Calculated properties

compound, case, method, remark, total electron impact ionisation cross-section at 100 eV [Å²], total electron impact ionisation cross-section at 200 eV [Å²], total electron impact ionisation cross-section at 500 eV [Å²], total electron impact ionisation cross-section at 1000 eV [Å²]
gaseous RuFCl, name: chlorofluororuthenium, binary-encounter-Bethe (BEB) theory on Hartree-Fock orbitals with an ωB97M-V threshold, not checked against measurements; Hartree-Fock's electronic state may differ from DFT's, 8.25, 6.94, 4.29, 2.66
gaseous GeCl3(OCH2CF3), "name: trichloro(2,2,2-trifluoroethoxy)germane", binary-encounter-Bethe (BEB) theory on Hartree-Fock orbitals with an ωB97M-V threshold, not checked against measurements, 17.9, 15.1, 9.26, 5.72
gaseous GaBr3(OMe2), name: tribromo(dimethyl ether)gallium, binary-encounter-Bethe (BEB) theory on Hartree-Fock orbitals with an ωB97M-V threshold, not checked against measurements, 20.0, 15.7, 9.23, 5.64
gaseous GeEtCl3, name: trichloro(ethyl)germane, binary-encounter-Bethe (BEB) theory on Hartree-Fock orbitals with an ωB97M-V threshold, not checked against measurements, 16.3, 12.7, 7.31, 4.39
gaseous POBr3, name: tribromooxophosphorus, binary-encounter-Bethe (BEB) theory on Hartree-Fock orbitals with an ωB97M-V threshold, not checked against measurements, 13.8, 10.7, 6.20, 3.73
gaseous HfCl(OMe)3, name: chlorotrimethoxohafnium, binary-encounter-Bethe (BEB) theory on Hartree-Fock orbitals with an ωB97M-V threshold, not checked against measurements; Hartree-Fock's electronic state may differ from DFT's, 19.4, 15.9, 9.57, 5.86
gaseous CrBr3, name: chromium tribromide, binary-encounter-Bethe (BEB) theory on Hartree-Fock orbitals with an ωB97M-V threshold, not checked against measurements; its ionization threshold is unsure; Hartree-Fock's electronic state may differ from DFT's, 13.3, 10.3, 5.95, 3.59
gaseous ZnMe(CF3), name: methyl(trifluoromethyl)zinc, binary-encounter-Bethe (BEB) theory on Hartree-Fock orbitals with an ωB97M-V threshold, not checked against measurements, 9.61, 8.69, 5.81, 3.76
gaseous PbOF, name: fluorooxolead, binary-encounter-Bethe (BEB) theory on Hartree-Fock orbitals with an ωB97M-V threshold, "not checked against measurements; too low, as an outer core shell is left out", 5.61, 4.76, 2.95, 1.83
gaseous MoCl5(NCO), name: pentachloro(isocyanato)molybdenum, binary-encounter-Bethe (BEB) theory on Hartree-Fock orbitals with an ωB97M-V threshold, not checked against measurements; Hartree-Fock's electronic state may differ from DFT's, 21.8, 17.5, 10.3, 6.28
gaseous SiCl3(O2CH), name: trichloro(formato)silane, binary-encounter-Bethe (BEB) theory on Hartree-Fock orbitals with an ωB97M-V threshold, not checked against measurements, 14.7, 11.9, 7.11, 4.33
gaseous WO2(OMe)2, name: dimethoxodioxotungsten, binary-encounter-Bethe (BEB) theory on Hartree-Fock orbitals with an ωB97M-V threshold, not checked against measurements; Hartree-Fock's electronic state may differ from DFT's, 14.2, 12.1, 7.54, 4.68